Calculated properties

Ga4HgAs4S (I-4) by HSE06 -> calculated Eg (direct) 0.98 eV
MgBaSi (Pnma) by HSE06 -> calculated Eg (direct) 0.41 eV, D_calc 3.79 g/cc, ΔE vs. competing phases 48 meV/atom; vs experiment: MgBaSi (anti-PbFCl type, P4/nmm): density 3.76 g/cm³ (from cell volume, X-ray)
ordered Cd0.8Zn0.2Se (R3m) by HSE06 -> calculated Eg (direct) 1.54 eV, calculated band gap in the presence of spin-orbit coupling 1.40 eV
RbF·H2O (Pnma) by HSE06 -> calculated Eg (direct) 7.60 eV
MgPt3O6 (Cmmm) by r²SCAN+U -> calculated Eg (direct) 0.56 eV
CdI2-type silicon disulfide by HSE06 -> calculated Eg (direct) 2.85 eV
zinc cyanamide (I-4m2) by r²SCAN+rVV10 -> calculated Eg (direct) 3.91 eV
wadeite (ZrK2Si3O9) by HSE06 -> calculated Eg (direct) 6.85 eV, calculated band gap in the presence of spin-orbit coupling 6.68 eV
CuAl3Sb2Se2 (P-4m2) by HSE06 -> calculated Eg (direct) 1.34 eV, calculated band gap in the presence of spin-orbit coupling 1.17 eV, D_calc 4.44 g/cc, ΔE vs. competing phases 59 meV/atom
Tl6WO12 (R-3) by HSE06 -> calculated Eg (direct) 1.36 eV, calculated band gap in the presence of spin-orbit coupling 1.34 eV
LaAsTe (Pnma) by HSE06 -> calculated Eg (direct) 0.47 eV
cesium tetratitanate (C2/m) by HSE06 -> calculated Eg (direct) 4.84 eV, calculated band gap in the presence of spin-orbit coupling 4.74 eV